DFT results

r2SCAN gives ordered Sn₀.₂₅Si₀.₅Ge₀.₂₅ in P3m1 a DOS within ~0.4 eV of EF of 0.045 states/eV per atom and a mixing energy relative to SnGe₃ and SnSi₃ in the P3m1 structure of 14.83 meV per atom.
PBE gives a neutral Si vacancy (next to 4 Co) in Co2NiSi6 in I4/mmm (45-atom cell) a mean radial shift ⟨Δr⟩ of the defect's first neighbours (negative if inward) of -0.117 angstrom and a maximum displacement of a host atom from its unrelaxed position of 0.117 angstrom.
WC gives the (0 0 1) surface of C54-titanium disilicide (t_film = 4.3 Å) a DOS within ~0.2 eV of EF of 0.780 states/eV per atom.
PBE predicts that the silver antimonide Ag₃Sb in Pmmn has a DOS within ~0.4 eV of EF of 0.263 states/eV per atom.
PBE gives the (0001) surface of hcp nickel in P6₃/mmc (t_film = 12.3 Å) (remark: doubtful) a net magnetization of 0.6 μB per atom.
WC predicts that the (1 0 0) surface of titanium ruthenium oxide TiRuO₄ in Cmmm (t_film = 6.4 Å) has a DOS within ~0.2 eV of EF of 0.685 states/eV per atom.
HSE06@PBE gives the (101̄0) surface of MgS (magnesium sulfide) in P6₃mc (t_film = 3.4 Å) a calculated smallest direct gap of 4.689 eV.
rev-vdW-DF2 predicts that a neutral N interstitial in BN in P-6m2 (36-atom cell, N-rich) has a formation energy E_f of 5.1 eV.
WC gives GaP (gallium phosphide) a calculated band gap Eg of 1.5 eV. In experiments on it, the band gap is 2.26 eV (approximate).
PBEsol gives the (1 0 0) surface of intermetallic Ni₂MnGa in I4/mmm (t_film = 3.7 Å) a vacuum work function of 4.4 eV.
r2SCAN+rVV10 predicts that a nanosheet of Re₃Se₄Cl in P1̄ (number of layers: 1) has a calculated band gap Eg of 1.3 eV. In experiments on bulk Re3Se4Cl (P-1), the band gap is 1.58 eV (electronic gap, exfoliated multilayer flakes).
WC predicts that Pt substituting for Cr in spinel CdCr2S4 in Fd-3m (25% Pt) (remark: doubtful: the moment doesn't fit the electron count, so bands are partly filled on this k-mesh) has a total spin magnetic moment of the cell of 8.234 μB and a largest atomic spin magnetic moment of 2.723 μB.
PBE gives Sc2AlRu in P4/mmm an atomic volume of 18 Å3/atom.
PBEsol gives the (11-20) surface of HfTa in R-3m (9.1 Å film) a calculated band gap Eg of 0.0 eV.
SevenNet-0 (machine-learned potential) gives a neutral Al vacancy in InAlO3 in R3c (40-atom cell, from the pure elements) a formation energy E_f of 11.0 eV.
PBE+D3(BJ) gives a neutral missing Te atom (VTe) (site 2 of 6) in Bi₅SbTe₉ in Cm (periodic cell with 30 atoms) a mean radial shift ⟨Δr⟩ of the defect's first neighbours (negative if inward) of -0.149 angstrom and a maximum displacement of a host atom from its unrelaxed position of 0.448 angstrom.